When BeNH in No. 129 is calculated with r2SCAN+rVV10 shifted to the HSE06 gap, the onset of direct absorption at 1 per μm is 5.74 eV, the calculated onset above band gap is 1.09 eV, the onset of direct absorption at 10 per μm is 7.14 eV, the direct absorption at 589 nm is 0.00 per μm and the efficiency of an ideal solar cell 0.5 μm thick by direct absorption is 0.0 %.